Calculated properties

Q: What does DFT (PBE) give for Nb3W3C5 (Cm) (uniaxial strain ε = +0.8% along [100])?
A: The maximum first-shell bond length around tungsten is 2.220 Å and the avg. transverse strain ε_T is -0.208 %.

Task: estimate the DFT (PBEsol) result for VW (Cmmm) (-1% biaxial strain in the (001) plane).
Answer: maximum first-shell bond length around tungsten 2.658 Å and strain perpendicular to the (001) plane 1.080 %

Task: estimate the rVV10 result for WCr3O12 (Pm) (-1.5% biaxial strain in the (001) plane).
Answer: maximum first-shell bond length around tungsten 1.898 Å and strain perpendicular to the (001) plane 2.749 %

Task: estimate the r2SCAN+rVV10 result for WMo3Te8 (Imm2) (at 6 GPa).
Answer: maximum first-shell bond length around tungsten 2.698 Å and ΔV/V -10.32 %

Task: estimate the DFT (PBEsol) result for WMoSi4 (Cmme) (+1% biaxial strain in the (010) plane).
Answer: maximum first-shell bond length around tungsten 2.631 Å and strain perpendicular to the (010) plane -0.355 %

Task: estimate the PBE+D3(BJ) result for W2Mo2SeS7 (Cm) (+3% biaxial strain in the (100) plane).
Answer: maximum first-shell bond length around tungsten 2.548 Å and strain perpendicular to the (100) plane -0.985 %

Q: What does DFT (PBE) give for WMoGeSi3 (Amm2) (-2.25% uniaxial strain along [001])?
A: The maximum first-shell bond length around tungsten is 2.663 Å and the avg. transverse strain ε_T is 0.406 %.

Q: What does r2SCAN meta-GGA give for Zn6MoWN8 (Pm) ((010) in-plane biaxial strain of +1%)?
A: The maximum first-shell bond length around tungsten is 1.886 Å and the strain perpendicular to the (010) plane is -0.891 %.

Task: estimate the DFT (PBE) result for WCrGe2Si2 (Amm2) ((100) in-plane biaxial strain of -2%).
Answer: maximum first-shell bond length around tungsten 2.665 Å and strain perpendicular to the (100) plane 0.741 %

Q: What does DFT (PBEsol) give for WMoP2As2 (Cm) (+1% uniaxial strain along [001])?
A: The maximum first-shell bond length around tungsten is 2.590 Å and the avg. transverse strain ε_T is -0.262 %.

Task: estimate the r2SCAN meta-GGA result for HfWMo2N4 (C2/m) (+3% biaxial strain in the (001) plane).
Answer: maximum first-shell bond length around tungsten 2.248 Å and strain perpendicular to the (001) plane -1.736 %

Q: What does DFT (PBE) give for Ta3W2C5 (Immm) ((001) in-plane biaxial strain of -1%)?
A: The maximum first-shell bond length around tungsten is 2.237 Å and the strain perpendicular to the (001) plane is 0.717 %.